Computed values

ScTi4Mg5 in P4/mmm by PET-OMat-S (machine-learned potential) => softest optical mode frequency at q = 0 (negative if unstable) 60.89 cm⁻¹
AgAu3Bi4O8 in R-3m by MACE-MPA-0 (machine-learned potential) => softest optical mode frequency at q = 0 (negative if unstable) -88.70 cm⁻¹
HfMnIr in Imma by PET-OMat-S (machine-learned potential) => softest optical mode frequency at q = 0 (negative if unstable) 67.81 cm⁻¹
ThCuSbO in P4/nmm by MACE-MPA-0 (machine-learned potential) => softest optical mode frequency at q = 0 (negative if unstable) 51.98 cm⁻¹
SnSi8C in R3m by DFT-PBEsol => softest optical mode frequency at q = 0 (negative if unstable) 52.31 cm⁻¹
PtCu6Ga in P-6m2 by PET-OMat-S (machine-learned potential) => softest optical mode frequency at q = 0 (negative if unstable) 80.65 cm⁻¹
ZnBi2Te in R3m by PET-OMAD-S+D3(BJ) (machine-learned potential) => softest optical mode frequency at q = 0 (negative if unstable) 27.82 cm⁻¹
Cr2Rh3 in I4/mmm by PET-OMat-S (machine-learned potential) => softest optical mode frequency at q = 0 (negative if unstable) 106.2 cm⁻¹
Zr4PbC2Se in P-6m2 by MACE-MPA-0 (machine-learned potential) => softest optical mode frequency at q = 0 (negative if unstable) 42.98 cm⁻¹
Ti2CoAl5 in C2/m by hybrid DFT (HSE06) => softest optical mode frequency at q = 0 (negative if unstable) -109.7 cm⁻¹
C12H18Cd2Cl4N6Se2 in P-1 by HSE06+D3(BJ) => softest optical mode frequency at q = 0 (negative if unstable) 39.89 cm⁻¹
Zr6OsNi in I4/mmm by MACE-MPA-0 (machine-learned potential) => softest optical mode frequency at q = 0 (negative if unstable) 71.03 cm⁻¹
La2FeGaC in P4/mmm by hybrid DFT (HSE06) (remark: doubtful) => softest optical mode frequency at q = 0 (negative if unstable) 46.32 cm⁻¹
Zn2PtO4 in Cmmm by DFT-PBEsol => softest optical mode frequency at q = 0 (negative if unstable) 65.24 cm⁻¹
Pu4BiP3 in Pm-3m by PET-OMat-S (machine-learned potential) => softest optical mode frequency at q = 0 (negative if unstable) 38.95 cm⁻¹
In3GeBi in P2_1/m by MACE-MPA-0 (machine-learned potential) => softest optical mode frequency at q = 0 (negative if unstable) 21.40 cm⁻¹